amorphous SiO2 (OH/Si = 1/6, modeled as Si36O75H6), one Xe atom, at the bottleneck of one cell, in a ring of 10 Si and 10 O atoms, centered 1.85 Å from the nearest atom of the unperturbed glass, shortest contact Xe–H 2.86 Å by rev-vdW-DF2 on r2SCAN+rVV10 geometries (remark: not checked against measurements; the glass is a bond-switching model) => gas permeation barrier, taken as the maximum insertion energy along the easiest path through the glass with respect to the free gas 2.62 eV, migration barrier from the lowest-energy site to the highest saddle point on the most favorable path through the glass 2.62 eV
Li and Si co-doped wurtzite GaN (8.33% and 16.7% of cation sites, respectively), relaxed lattice parameters and positions (zero stress), one Ga36Si8Li4N48 SQS, no configurational averaging by DFT-LDA (remark: not checked against measurements) => piezoelectrically stiffened longitudinal sound velocity along the c axis 8.41 km/s
Y-doped layered hexagonal Al0.75Sc0.25N (4.17% of cation sites, layers held flat), relaxed lattice parameters and positions (zero stress), one Al34Sc12Y2N48 SQS, no configurational averaging by DFT (PBEsol) (remark: not checked against measurements) => unit-cell parameter a 3.427 Å, c lattice parameter 4.296 Å
gas-phase dissociation GeMe3(NSi2H6) → GeMe2(NSi2H6) + CH3 by r2SCAN-D4//ωB97X-D3(BJ) (remark: not checked against measurements) => energy required to break the bond at T = 0 K 3.13 eV
bare Cu(111), reaction Ta(NMe2)5 → Ta(NMe2)4* + NMe2* (Ta(NMe2)5 = pentakis(dimethylamido)tantalum) at a full inhibitor layer of acetic acid (bound by AcOH → C2H3O2* + ½ H2; 6.7 per nm²), 1.48 nm² cell by optB88-vdW//r2SCAN+rVV10 (remark: not checked against measurements; a product has no bond to the surface, and might desorb; a surface atom is drawn up, over an unknown barrier; the inhibitors move aside, over an unknown barrier) => reaction energy with the products still adsorbed, referenced to the separated reactants 1.21 eV
pristine cobalt (0001) substrate, Si atom (bonded to N and 3 C) of intact adsorbed SiMe3(NMe2), areal coverage of 1.19 per square nanometer by r2SCAN ΔSCF on r2SCAN+rVV10 geometries (remark: not checked against measurements) => initial-state part of the Si 2p3/2 shift (relative to Si bonded to N and 3 C in gaseous SiMe3(NMe2), after adding the adsorbate-free surface's work function) 1.88 eV
formation of [WO3(O2)]²⁻ from [WO4]²⁻ and H2O2 in aqueous solution with release of H2O, ligand, in any protonation state: peroxide by ωB97M-V/SMD//B3LYP-D4 with 12 explicit outer waters (remark: not checked against measurements, and ωB97M-V/SMD's mean absolute error on binding constants is 1.8 log units) => decadic logarithm of Keq at 25 °C 1.6, ΔrG° at 25 °C -9.1 kJ mol⁻¹
Al3Sc (Pm-3m), Ar_i, most stable site, Ar takes a site of Al and pushes that atom out, Ar next to 9 Al and 4 Sc, host Al displaced off the lattice sites by r2SCAN meta-GGA (remark: rough, from a coarse k-mesh) => trace of the relaxation volume tensor 43.1 Å^3
a-InGaO (In:Ga = 1:1), O atom (bonded to 2 In and 1 Ga; 2.37 Å from the defect) at interstitial H (charge -1; as a hydroxyl; nearest metals In at 2.4 Å, Ga at 2.5 Å, In at 2.5 Å, In at 2.7 Å and Ga at 3.0 Å) by HSE06 on r2SCAN geometries (remark: such values missed their lab check; a learned potential made the glass; metals trap two of the electrons, and in HSE06 such forms are almost never as stable as charge +1; includes a lasting rearrangement of the glass) => ¹⁷O quadrupolar coupling constant C_Q 5.82 MHz
gaseous SiCl(NEt2), name: chloro(diethylamido)silicon by ωB97M-V//ωB97X-D3(BJ) (remark: not checked against measurements) => adiabatic IE 8.40 eV
α-GeTe (R3m), Ta on Ge's site by r2SCAN+rVV10 => Bader charge of the Ta atom in charge state +3 1.36 e, Bader charge of the Ta atom in charge state +2 1.29 e, Bader charge of the Ta atom in charge state +1 1.18 e
gas-phase dissociative electron attachment e⁻ + Ti(NEt2)2 → Ti(NEt2) + NEt2⁻ by PBE0-D3(BJ)//ωB97X-D3(BJ) (remark: not checked against measurements; a ground state's spin is unsure) => 0 K thermochemical threshold energy 2.84 eV
one gallium atom on an unsupported 1H-TaS2 monolayer with a pair of sulfur vacancies stacked directly above one another in the two faces, saddle-point geometry for through-sheet diffusion by rev-vdW-DF2 => d⊥ from the sheet mid-plane 0.00 Å, net Bader charge of Ga -0.36 e, local magnetic moment on the Ga atom from Hirshfeld partitioning 0.18 μB, spin moment of the whole cell (N↑ − N↓) 0.63 μB, nearest-neighbor Ga–Ta distance 2.43 Å, energy required to deform the sheet 0.95 eV
substitutional N on the O site in amorphous In-Zn-O (In:Zn = 2:1), on a fourfold-coordinated O site with In (2.09, 2.22, 2.25 Å) and Zn (2.47 Å) neighbors in the pristine host by r2SCAN meta-GGA (remark: a learned potential made the glass; not checked against measurements, and a related check on crystals missed; a single hole may be bound too weakly; one site in one model; includes a lasting rearrangement of the glass) => trap depth Ec − Et (-/0) 0.66 eV, trap level Et − Ev (-/0) 0.23 eV
a-InGaO (In:Ga = 1:2), O atom (bonded to 1 In and 2 Ga at 1.80 to 2.14 Å), melt-quench model no. 2, without defects by r2SCAN with semicore states (remark: such values missed their lab check; a learned potential made the glass) => ¹⁷O quadrupolar coupling constant C_Q 5.11 MHz
the aqueous cleavage of the Ti-N bond of Ti(OH)3-NH2 (a cluster model of the oxidised surface of a nitride of Ti) by H3PO4, 3 further explicit waters, etchant at 1 mol/L, a path on which the metal first binds the new group by r2SCAN-D4/SMD//B3LYP-D4 (remark: this method missed its lab check; includes the metal's uptake of water; the metal may hold too few waters) => product-complex free energy at 25 °C, referenced to the free reactants -64.3 kJ mol⁻¹
hydroxylated MgO(111), with 13.1 bridging OH per nm², Cl atom (bonded to Ti; accepting an H bond from O; one of 4 alike) of intact adsorbed TiCl4, coverage 1.09 per nm² by PBEsol ΔSCF on r2SCAN+rVV10 geometries (remark: not checked against measurements; a bond of the surface opens) => EB(Cl 2p3/2) − EB(Cl 2p3/2, Cl bonded to Ti in TiCl4 gas) -4.95 eV
gaseous LaEtCl2, name: dichloro(ethyl)lanthanum by ωB97M-V//ωB97X-D3(BJ) (remark: not checked against measurements) => vertical ionization energy 8.63 eV, adiabatic IE 7.61 eV, E(neutral) − E(anion) with both at the neutral equilibrium geometry 0.69 eV, adiabatic electron affinity (EA_a) 0.88 eV, vertical detachment energy of the anion 1.08 eV
a-GaZnO (Ga:Zn = 1:1), O atom (bonded to 2 Ga and 1 Zn; 2.53 Å from the defect) at an O vacancy holding two H (charge 0; as two H on metals; the missing O was bonded to 2 Ga and 2 Zn; nearest metals Ga at 1.9 Å, Zn at 2.3 Å, Zn at 2.7 Å, Zn at 3.0 Å and Ga at 3.0 Å) by r2SCAN meta-GGA (remark: not checked against measurements; a learned potential made the glass; with the core hole its sign may differ) => initial-state ΔBE(O 1s) vs. the O mean in the defect-free film -0.07 eV, initial-state O 1s core-level shift (CLS) from the same atom's binding energy in the pristine structure -0.45 eV
isolated neutral Al–Ag atom pair, lowest state found, referenced to the free atoms by scalar-relativistic ωB97M-V (remark: not checked against measurements) => E_int at R = 1.1 Å 63.29 eV, E_int at R = 1.2 Å 39.86 eV, E_int at R = 1.3 Å 25.36 eV, E_int at R = 1.4 Å 16.01 eV, E_int at R = 1.5 Å 9.936 eV, E_int at R = 1.6 Å 5.916 eV
OH-terminated amorphous SiO2 (4.1 OH nm⁻²), (1,3-cyclohexadiene)(p-cymene)ruthenium adsorbed on a full inhibitor layer of bis(dimethylamino)dimethylsilane (bound by SiMe2(NMe2)2 + H* → SiC4H12N* + C2H7N; 2.1 per nm²), less one molecule per cell,, 1.45 nm² surface unit cell, gas-phase pressure of 10 Pa by transition-state theory on optB88-vdW//r2SCAN+rVV10 (remark: not checked against measurements; one patch of a glass that a learned potential made; the reference layer relaxed to a lower form; the slab has a lower form; with estimated vibrations) => log10 θeq of the intact molecule at 250 °C, neglecting reactions -3.4
gas-phase ion-pair formation e⁻ + Zn(OH)(iPr-amd) → Zn(OH)⁻ + iPr-amd⁺ (rearranged) + e⁻, iPr-amd: N,N'-diisopropylacetamidinato by ωB97M-V//ωB97X-D3(BJ) (remark: not checked against measurements) => 0 K thermochemical threshold energy 7.68 eV
single Ag dopant replacing a host atom 4.7 Å under the Al(111) surface by rev-vdW-DF2 => vertical position of Ag above the clean surface's outermost atoms -4.66 Å, displacement Δr of Ag from its nominal lattice site 0.04 Å, nearest Ag–Al separation 2.83 Å, net Bader charge of Ag -1.05 e, largest atomic displacement in the host lattice 0.04 Å
Ga2O3 in the amorphous phase, O atom (bonded to 3 Ga; 2.24 Å from the defect) at an O vacancy holding two H (charge 0; as two H on metals; the missing O was bonded to 3 Ga; nearest metals Ga at 1.7 Å, Ga at 1.9 Å, Ga at 2.1 Å, Ga at 2.9 Å and Ga at 3.2 Å) by HSE06 on r2SCAN geometries (remark: such values missed their lab check; a learned potential made the glass) => ¹⁷O quadrupolar coupling constant C_Q 6.75 MHz
Mo segregated at the Σ5 (310)[001] symmetric tilt grain boundary in fcc Ir, on the most open Ir site of the GB, 1 solute/0.94 nm² by r2SCAN meta-GGA (remark: this method missed its lab check) => energy change on moving the solute from a substitutional site in bulk Ir to the segregation site 0.21 eV
gaseous AlH3(CO), name: carbonyltrihydridoaluminium by ωB97X-D3(BJ) => Hirshfeld partial charge on aluminum 0.31 e, Hirshfeld net atomic charge on each hydrogen -0.17 e, Hirshfeld partial charge on the carbonyl (CO) ligand 0.19 e
hydrogenated amorphous carbon (a-C:H) with 36% H (modelled as C96H54), reaction C=C + H2O → C(OH)-CH of one molecule with one C=C bond, at one 1.34 Å bond picked as typical, with the attacked C bonded to 1 H and 2 C, and the double bond's other C to 1 H and 2 C at angles of 119° and 121° to the bond by PBE0-D3(BJ) on r2SCAN+rVV10 geometries (remark: not checked against measurements; the glass is a bond-switching model) => insertion energy of the intact molecule from the gas phase to a site beside the bond in the empty glass 0.11 eV
the aqueous cleavage of the Si-Ge bond of Si(GeH3)F2-GeH3 (a cluster model of SiGe) by HF2⁻, 3 further explicit waters, etchant at 1 mol/L, associative path by ωB97M-V/SMD//B3LYP-D4 (remark: this method missed its lab check; in ωB97M-V/SMD it lies below a neighboring minimum, so is no barrier from that side) => G_rel of the 1st TS (forming Si–F bond, 25 °C, zero at separated reactants) 15.4 kJ mol⁻¹
sapphire (Al2O3), H_i-Si_Al complex, charge -1, spin 1/2, about C3 symmetry, nucleus: Al with 6 O at 1.88 to 1.96 Å, 3.1 Å from the atom with the most spin by PBEsol on HSE06 geometries (remark: the isotropic part lacks core polarization) => isotropic hyperfine parameter a for ²⁷Al -5.40 MHz, axial hyperfine coupling constant b of ²⁷Al with A∥ = a + 2b 0.80 MHz
the reaction CH3C(C)CH3* → CH3C(C)CH2* + H* on Ru(10-15) by optB88-vdW//rev-vdW-DF2 (remark: not checked against measurements) => surface reaction energy ΔE, each adsorbate in its own cell -0.68 eV
amorphous In-Ga-Zn oxide (In:Ga:Zn = 3:1:1), O atom (neighbours Ga at 1.89 Å (which has 4 O), Zn at 1.91 Å (5 O), In at 2.11 Å (5 O), In at 2.29 Å (5 O)), defect-free, quenched sample 4, 1 eV broadening, energy scale calibrated to ZnO's measured peak by r2SCAN with a full core hole (remark: such values missed their lab check; a learned potential made the glass) => X-ray absorption onset E_onset at the O K edge (0.25 Mb criterion) 532.62 eV, spectral centroid Ec of the oxygen K-edge absorption in the range 528 to 548 eV 538.48 eV, energy of the absorption maximum in the single-peaked O K-edge spectrum 536.6 eV
Cu(SO4)(OH)²⁻ (aq), linear, singlet, ligand bound by 1 sulfuryl O; ligand, in any protonation state: sulfate by ωB97M-V/SMD//B3LYP-D4 with no outer waters => Wiberg bond order from Cu to the ligand's sulfuryl O 0.23, WBO(Cu–OH) 0.30